HISS predicts that the Li-O pair (Li_Ga–O_N) in GaN (total magnetic moment 1 μB for q = 0 and 0 μB for q = -1) (remark: this method missed its lab check) has a (0/-1) defect level above the top of the valence band of 1.14 eV and a (0/-1) defect level below the bottom of the conduction band of 2.92 eV.
harmonic transition-state theory on r²SCAN+rVV10//rev-vdW-DF2 gives the dissociation of adsorbed CH₃C(CH)NCCHN into adsorbed CH₂C(CH)NCCHN and H on the Co/Si-terminated CoSi₂(110) surface (remark: the same calculation in rev-vdW-DF2 missed its lab check on barriers) a log10 of the forward rate coefficient in s⁻¹ at 200 °C of 4.9, a log10 of the forward rate coefficient in s⁻¹ at 300 °C of 6.1, a log10 of the forward rate coefficient in s⁻¹ at 400 °C of 7.0 and a log10 k_b (s⁻¹ per site, unit coverages) at 300 °C of 8.5.
PBEsol on rescaled r²SCAN geometries predicts that a free-standing 1.62 nm diameter [110] nanowire of TaAs (I41md) (58 atoms per repeat, as Ta29As29) (remark: partly reconstructed from the ideal cut; a lower structure may have been missed) has a Fermi-level DOS per atom of 0.432 states/(eV atom).
DD-RSH-CAM gives N on Te's site in Mg3CdTe4 (P-43m) (an ordered alloy) (remark: a further charge may be stable; a lower state may be missing; this method missed its lab check) a lowest value of q among the stable charge states of -1 e.
r²SCAN+rVV10 gives a free-standing (110) film of 12 cation layers cut from anatase (I41/amd) TiO2 (with 3 H2O taken up on each face per 25 Å² cell) (remark: not checked against measurements; some molecules are loosely bound and turn easily; sensitive to the arrangement of H) a vacuum-level difference ΔE_vac between the two sides (absolute value) of 0.06 eV and an IP − IP_bare (each from the bulk valence band edge and averaged over both faces) of -1.13 eV.
HSE06 on r²SCAN geometries gives a Ga atom (with a share of the trapped electrons; neighbours O at 1.86, 1.90 and 1.94 Å; nearest metal Ga at 2.48 Å; 3.92 Å from the defect) at interstitial H (charge -1; as a hydroxyl; nearest metals Ga at 2.4 Å, Ga at 2.5 Å, Ga at 2.5 Å, Ga at 2.7 Å and Ga at 2.9 Å) in a-GaZnO (Ga:Zn = 5:1) (remark: such values missed their lab check; a learned potential made the glass; metals trap two of the electrons; includes a lasting rearrangement of the glass) a ⁷¹Ga NMR quadrupolar coupling parameter C_Q of -26.2 MHz and an EFG tensor asymmetry of 0.78.
r²SCAN+rVV10 predicts that a surface Hf atom (bonded to 6 O, and to Cl of the adsorbate; 1.1 Å below the adsorbate-free surface's top heavy atom) beside reacted AlCl3 (split into AlCl2 (on Hf and O) and Cl (on Hf)) on clean (001)-oriented monoclinic HfO₂ surface (adsorbate coverage of 0.95 per nm²) (remark: the surface is metastable, as it has a lower form; other products may be lower) has a minimum bond distance r_min(Hf–O) of 1.97 Å, a d_max(Hf–O) of 2.37 Å and a Hf–Cl(ads) bond length of 2.74 Å.
rev-vdW-DF2 predicts that the transition-state structure for B diffusing into NbSi₂(101̄2) (Si termination) (1.0 boron atoms nm⁻², on the path linking the energetically preferred surface and subsurface (to 2.15 Å depth) positions) (remark: the highest saddle may be that of a move along the surface) has a maximum displacement of the host atoms of 0.79 Å and a deformation energy E_def of the host lattice of 0.52 eV.
TASK on r²SCAN geometries predicts that InP (F-43m) at a substitutional Pb doping level of 6.1×10²⁰ cm⁻³ (In-site dopant fraction x = 3.12%) (regular array of uncharged dopant atoms, r2SCAN+rVV10-optimized cell of the undoped host, spin-orbit effects omitted) (remark: not checked against measurements; one dopant per cell can't show mixed charge states) has a host-band free-carrier density normalised to the dopant density of 0.00.
transition-state theory with Eckart tunneling on PBE0-D3(BJ)//ωB97X-D3(BJ) gives B(CH₃)₃ + HBr → BBr(CH₃)₂ + CH₄ (gas-phase protonolysis) (remark: the same calculation in ωB97M-V missed its lab check on rates) a log10 rate constant (cm3 molecule-1 s-1, 100 °C, high-P limit) of -21.0, a log10 rate constant (cm3 molecule-1 s-1, 200 °C, high-P limit) of -19.4, a log10 rate constant (cm3 molecule-1 s-1, 300 °C, high-P limit) of -18.3 and a log10 rate constant (cm3 molecule-1 s-1, 400 °C, high-P limit) of -17.4.
DFT-r2SCAN predicts that a Zn substitutional (Zn_Re) in Re (P6₃/mmc) (remark: not checked against measurements) has an E_sol(Zn) vs. bulk Zn of 0.66 eV.
optB88-vdW on rev-vdW-DF2 geometries gives an ordered monolayer of the carboxylic acid C7H6O2 (R-COOH → RCOO* + ½ H2, R = phenyl) on bare Ir(111) surface (5.24 × 10¹⁴ molecules/cm², 2 per cell) (remark: not checked against measurements; a thicker slab probably binds a little more strongly) a reaction energy per molecule relative to the uncoated surface and gas-phase molecules (negative = favorable) of -1.26 eV.
DD-PBE0 on HSE06 geometries gives the Hf-vacancy pair (Hf_Al–V_O) in theta-Al₂O₃ (charge state 0, S = 1/2, at the Al site coordinated by 6 O (average distance 1.93 Å) and the O site coordinated by 3 Al (average distance 1.79 Å), approximately Cs symmetry) a combined contribution of all aluminum atoms to the net spin magnetisation of 0.28 electrons, a combined contribution of all hafnium atoms to the net spin magnetisation of 0.48 electrons and a combined contribution of all oxygen atoms to the net spin magnetisation of 0.23 electrons.
DFT-r2SCAN predicts that an In atom (bonded to 7 O; 2.46 Å from the defect) at an O vacancy holding two H (charge +2; as one H on metal and a hydroxyl; the missing O was bonded to 1 In and 2 Zn; nearest metals Zn at 1.9 Å, Zn at 2.0 Å, In at 2.1 Å, In at 3.3 Å and Ga at 3.4 Å) in a-In–Ga–Zn–O with cation ratio In:Ga:Zn = 3:1:2 (remark: such values missed their lab check, which had only other elements; a learned potential made the glass) has a ¹¹⁵In NMR quadrupolar coupling parameter C_Q of -97 MHz and an EFG tensor asymmetry of 0.68.
DFT-r2SCAN predicts that SiGe (F-43m) with Se on 1.56% of the Si sites (3.7×10²⁰ cm⁻³) (ordered alloy, periodic array of neutral dopants, at the undoped r2SCAN lattice, site symmetry -43m, no spin-orbit coupling) (remark: not checked against measurements; its carriers are neither clearly free nor bound) has a calculated mean energy of the in-gap impurity band above the valence band maximum of 0.64 eV, a calculated low-energy edge of the impurity band in the forbidden gap, measured from the VB top of 0.26 eV, a calculated top of the impurity band in the band gap, measured from the valence band maximum of 0.77 eV, an occupancy of the in-gap impurity band of 95 %, a percentage selenium character of the dopant-induced band in the gap of 12 % and a projection of the in-gap impurity band onto the atoms adjacent to Se of 41 %.
RPBE//rev-vdW-DF2 gives the fragmentation of adsorbed AlH(CH₂CHCH₂) into AlH and CH₂CHCH₂ adspecies on Al-terminated NiAl(100) (remark: this method puts whole depositions too far uphill) a reaction energy for separately adsorbed reactants and products of -0.94 eV.